HSE gives Y$_{3}$Cr$_{2}$N$_{6}$ (C2/m) a computed band gap of 0.00 eV.